Simulation summary

[r²SCAN] amorphous In-Ga-Zn oxide (In:Ga:Zn = 1:1:2), H atom (of a hydroxyl; nearest O at 0.996 and 1.65 Å; its O has Ga at 1.85 Å (which has 4 O), Zn at 1.97 Å (4 O)) at interstitial H (charge -1; as a hydroxyl; nearest metals Ga at 2.3 Å, Zn at 2.5 Å, Ga at 2.5 Å, Ga at 2.8 Å and Zn at 3.0 Å) (remark: such values missed their lab check, which had only other elements; a learned potential made the glass; metals trap two of the electrons, and in HSE06 such forms are almost never as stable as charge +1; includes a lasting rearrangement of the glass): NQCC C_Q for ²H = 0.199 MHz, electric field gradient asymmetry parameter = 0.11
[r²SCAN] amorphous indium gallium zinc oxide with an atomic ratio of In:Ga:Zn = 1:3:6, H atom (of a hydroxyl; nearest O at 0.971 and 2.60 Å; its O has Ga at 1.93 Å (which has 4 O), Zn at 2.09 Å (4 O)) at interstitial H (charge +1; as a hydroxyl; nearest metals Ga at 2.5 Å, Zn at 2.6 Å, In at 3.0 Å, Zn at 3.0 Å and Zn at 3.1 Å) (remark: such values missed their lab check, which had only other elements; a learned potential made the glass): NQCC C_Q for ²H = 0.288 MHz, electric field gradient asymmetry parameter = 0.04
[HSE06 on r2SCAN geometries] amorphous Ga2O3 (a-Ga2O3), H atom (neighbours Ga at 1.57 Å (which has 3 O), Ga at 1.85 Å (4 O); nearest O at 2.28 and 2.29 Å) at interstitial H (charge -1; as H on metal; nearest metals Ga at 1.6 Å, Ga at 1.8 Å, Ga at 2.8 Å, Ga at 2.8 Å and Ga at 3.0 Å) (remark: such values missed their lab check, which had only other elements; a learned potential made the glass; usually not the lowest form at this charge; includes a lasting rearrangement of the glass): NQCC C_Q for ²H = 0.092 MHz, electric field gradient asymmetry parameter = 0.24
[HSE06 on r2SCAN geometries] amorphous indium gallium zinc oxide with an atomic ratio of In:Ga:Zn = 1:2:1, H atom (of a hydroxyl; nearest O at 1.001 and 1.65 Å; its O has Ga at 1.89 Å (which has 5 O), Ga at 2.05 Å (5 O)) at interstitial H (charge +1; as a hydroxyl; nearest metals Ga at 2.4 Å, Ga at 2.4 Å, Zn at 2.6 Å, Zn at 2.7 Å and In at 2.8 Å) (remark: such values missed their lab check, which had only other elements; a learned potential made the glass): NQCC C_Q for ²H = 0.188 MHz, electric field gradient asymmetry parameter = 0.09